## Si0.5Ge0.5(100)-(2×1), with one H on each dimer atom, etch step (*Ge)(*Si)Si(OH)2 + H2O(g) + H2O(g) → (*Ge)Si(OH)3 + *SiH + H2O(g) (H2O breaking the Si-Si back bond, with a second H2O as the proton's relay; once the site has reacted with 1 H2O), at the Si that starts bonded to O at 1.64, O at 1.65, Si at 2.36 and Ge at 2.41 Å, whose 2.36 Å bond breaks, 1.22 nm² cell
HSE06-D3(BJ)//r2SCAN+rVV10 results
remark: not checked against measurements; one random arrangement of the alloy
total adsorption energy of the two co-adsorbed reactants (negative for exothermic adsorption): -1.00 eV
reaction energy E_rxn (separated reactants to separated products, best of the sites sampled): -0.79 eV

## β-Si3N4 (0001) slab with 6.0 surface NH2 and 6.0 surface NH per square nanometer, etch step (*N)2(*NH)Si(NH2) + HF(g) + HF(g) → (*N)(*NH)SiF(NH2) + *NH + HF(g) (HF breaking the Si-N back bond (to *N), with a second HF as the proton's relay), surface area of 1.50 nm² per cell
ωB97M-V//r2SCAN+rVV10 with a CCSD(T) cluster correction results
remark: not checked against measurements; a proton is already shared or passed in the adsorbed state
total adsorption energy of both molecules before reaction, negative if bound: -1.30 eV

## hydroxylated monoclinic ZrO2 (-111) surface with terminal OH, bridging OH and H2O at 2.3, 2.3 and 2.3 nm⁻², etch step *Zr + *OH + HF(g) + HF(g) → *Zr-F + HF(g) + H2O(g) (HF turning OH into H2O, with a second HF as the proton's relay), simulation cell of 1.33 nm²
r2SCAN+rVV10 results
remark: not checked against measurements
total adsorption energy of the two co-adsorbed reactants (negative for exothermic adsorption): -1.29 eV
E_rxn (non-interacting products minus non-interacting reactants): -0.51 eV

## α-cristobalite SiO2(101) surface with 4.9 single silanols/nm², etch step (*CH2)2(*O)SiF + HF(g) + H2O(g) → (*CH2)2SiF2 + *OH + H2O(g) (HF breaking the Si-O back bond, with H2O as the proton's relay; CH2 in place of two of the site's O neighbours), simulation cell of 1.63 nm²
HSE06-D3(BJ)//r2SCAN+rVV10 with a CCSD(T) cluster correction results
remark: not checked against measurements
total adsorption energy of the two co-adsorbed reactants (negative for exothermic adsorption): -1.21 eV
E_rxn (non-interacting products minus non-interacting reactants): 0.05 eV
energy of the adsorbed products relative to the separated reactants: -0.56 eV

## Ge(100)-(2×1), with one SH and one H on each dimer, and every SH on the same side of the row, etch step (*Ge)2(*GeH)Ge(SH) + HF(g) + HF(g) → (*Ge)(*GeH)GeF(SH) + *GeH + HF(g) (HF breaking the Ge-Ge back bond, with a second HF as the proton's relay), at a site where one Ge atom starts bonded to S at 2.26, Ge at 2.45, Ge at 2.46, Ge at 2.50 Å, 1.28 nm² cell
rev-vdW-DF2//r2SCAN+rVV10 results
remark: not checked against measurements
total adsorption energy of both molecules before reaction, negative if bound: -0.90 eV
energy of the separated products relative to the separated reactants: 0.49 eV
reaction energy ΔE = E(separated products) − E(separated reactants), best site found: 0.23 eV
reaction energy before product desorption, relative to the separated reactants: 0.04 eV

## GaAs(110), with one OH on each top Ga and one H on each top As, etch step *Ga + *AsH + HF(g) + NH3(g) → *Ga-F + *AsH-H + NH3(g) (HF splitting its H-F bond over Ga and AsH, with NH3 as the proton's relay), 1.35 nm² cell
rev-vdW-DF2//r2SCAN+rVV10 results
remark: not checked against measurements; the surface is metastable, as it has a lower form
total adsorption energy of both molecules before reaction, negative if bound: -1.45 eV